Calculated properties

CuAl2 [I4/mcm], dissolved Zr, rich limits set by the pure elements or spontaneous vacancies, ignoring other compounds by RPBE on r2SCAN geometries (remark: the same calculation in r2SCAN missed its lab check; this route is in doubt) => equilibrium activation energy of diffusion by Al vacancies, from its most stable site (Cu-rich) 1.77 eV, equilibrium activation energy of diffusion by Al vacancies, from its most stable site (Al-rich) 2.00 eV
Al₃Sc [Pm-3m, no. 221], W in solid solution, chemical potentials bounded by the elemental phases or spontaneous vacancy formation, competing compounds not considered by RPBE on r2SCAN geometries (remark: the same calculation in r2SCAN missed its lab check) => equilibrium activation energy of diffusion by Al vacancies, from its most stable site (Al-rich) 4.16 eV, equilibrium activation energy of diffusion by Al vacancies, from its most stable site (Sc-rich) 2.79 eV